1. NiSi2 (nickel disilicide) in Fm-3m, no. 225, suspended 1.66 nm diameter [110]-oriented nanowire, 63 atoms per unit cell, composition Ni21Si42: PBEsol on rescaled r2SCAN geometries density of states at the Fermi level 0.379 states/(eV atom)